At the PBE level, Nb3Cr2Ga11Al2 (space group Cmmm) shows an a of 3.802 Å, a unit-cell edge length b of 39.16 Å and a c-axis length of 3.787 Å.